First-principles data

At the HSE06 level, the tin-magnesium pair (Sn_{Hf}–Mg_{Hf}) in monoclinic hafnia [P2_1/c] (charge -1, spin 1/2, about C1 symmetry, nucleus: O with 2 Hf at 1.98 to 2.01 Å and 1 Mg at 2.13 Å, 2.73 Å from the atom with the most spin) (remark: this charge is never the stable one) shows a principal component of A(¹⁷O) with the smallest absolute value of 0.53 MHz, an oxygen-17 hyperfine interaction tensor eigenvalue with the middle absolute value of 0.68 MHz, a ¹⁷O principal hyperfine coupling constant (largest in magnitude) of -16.4 MHz and a core contribution to the ¹⁷O Fermi contact term of 4.53 MHz.